Simulation summary

Within PBEsol, CuMg [Pm-3m] (+1.5% shear strain between [001] and [110]) is found to have a lowest optical-branch frequency at the BZ center (negative for an imaginary mode) of 236.9 1/cm.
YAlN2 [P4/mmm] was studied in MACE-MPA-0 (machine-learned potential), where its lowest optical-branch frequency at the BZ center (negative for an imaginary mode) equals -346.2 1/cm.